First-principles data

PBE0+SOC predicts that β′-molybdic oxide ([010]–[001] shear strain: +2.25%) has a computed band-gap energy of 3.58 eV. Experiment gives unstrained MoO3 (Pnma) an optical gap of 3.1 eV (commercial sample, approximate, optical absorption edge).

DFT-HSE06 predicts that ZnSc$_{2}$GeO$_{6}$ [No. 146] ([11$\bar{2}$0]–[1$\bar{1}$00] shear strain: +1.8%) has a computed band-gap energy of 5.28 eV.

MS2 predicts that the yttrium gold copper silicide YAuCuSi$_{2}$ [No. 119] has a computed band-gap energy of 0.00 eV.

DFT-r2SCAN gives Ti$_{3}$SnC$_{2}$Ge$_{2}$ [No. 25] (remark: doubtful: it relaxed to a cell whose proportions differ from the given one's by over 8%) a computed band-gap energy of 0.00 eV.